Calculated properties

Crystal & Space group & Case & Theory & Remark & Result \\
\hline
RuPtP & F-43m & - & HSE & - & formation enthalpy -0.66 eV atom⁻¹ \\
NiSnGe & F-43m, no. 216 & - & optB88-vdW & - & calculated energy gap 0.00 eV \\
Cs3RbTe2 & P-4m2, no. 115 & biaxially strained by -1.5% in the (001) plane & GGA-PBEsol & without LO-TO splitting & ω_max(Γ) 82 cm^-1 \\
In3Ga2P5 & R3m, no. 160 & - & r²SCAN & - & harmonic average of the effective mass of holes over crystal directions 0.198 mₑ \\